Computed values

According to HSE06, Cd5Se2Te3 in I-4m2 (+2.4% shear strain between [110] and [001]) has a calculated band gap of 1.39 eV. When unstrained CdSe0.4Te0.6 (alloy) is measured, the band gap is 1.32 eV (minimum of gap versus composition).
According to PBE, SnSiO4 in Fmmm has a lattice constant a of 5.576 Å, a lattice constant b of 13.36 Å, a lattice constant c of 15.04 Å, a density of 2.500 g/cm³ and a mean distance to the nearest neighbour of 1.721 Å.
According to PBEsol, MnCo6 in Cmcm (remark: doubtful) has a magnetic moment of 0.88 μB per atom.
At the PBEsol level, Nd2CoO4 in Fmmm (remark: not the ground state) shows a lattice constant a of 5.213 Å, a lattice constant b of 5.272 Å, a lattice constant c of 12.29 Å, a density of 8.091 g/cm³ and a mean distance to the nearest neighbour of 2.066 Å.
At the PBEsol level, Sc2TiNbAg4 in Pmm2 shows a magnetic moment of 0.17 μB per atom.
According to r2SCAN, Sn6C5Ge in P31m has a volume of 17.8 Å³ per atom.
At the PBE level, GaAl2N3 in P-3m1 ((0001) in-plane biaxial strain of +2.4%, no out-of-plane cell relaxation) shows an energy relative to the unstrained cell of 19.63 meV/atom and a mean in-plane stress, positive in tension of 14.18 GPa.
At the r2SCAN level, Li2CoTiO4 in P2/m (remark: doubtful: it includes the strain energy of another functional's geometry) shows a formation energy of -2.39 eV per atom.